{"formula": "Ni3Ti-type HfPd3", "xc": "LDA", "near-Fermi-level density of states (DOS, window half-width ≈ 0.4 eV) [states/eV per atom]": 0.151}